Task: estimate the HSEsol result for a (001) film of SnAg$_{5}$Sc$_{6}$ (thickness ≈ 7 Å, indexed as {110} in the underlying cubic cell).
Answer: work function φ 3.75 eV

Q: What does SevenNet-l3i5 (machine-learned potential) give for antimony substituting for silicon (Sb$_\text{Si}$) in stannite-type HgCu$_{2}$SiTe$_{4}$ (on 1 of 5 sublattice sites)?
A: The substitutional energy is 0.29 eV.